DFT-r2SCAN run on orthorhombic NWZr in Imma, No. 74, on the lattice of TiWN finished: electrical resistivity at 300 K = 18.4 μΩ cm
rVV10 run on monoclinic chlorine (Cl) in P21/c, No. 14 finished: mass per unit volume = 2.248 g/cm^3, average nearest-neighbor distance ⟨dNN⟩ = 2.068 angstrom, lattice parameter b = 3.957 angstrom, c = 7.664 angstrom, conventional-cell β = 117.4 °, avg. 1NN shell distance (Cl site) = 2.068 angstrom; vs experiment: Cl2 (solid, Cmce): density 2030 kg/m³ (solid at low temperature)
DFT-PBEsol run on orthorhombic NbRu2Ti in Cmcm, No. 63 finished: enthalpy of formation = -0.46 eV/atom
BEEF-vdW run on NaAlTe2 in P-3m1 (remark: without LO-TO splitting) finished: maximum zone-center phonon frequency (no LO-TO splitting) = 307 1/cm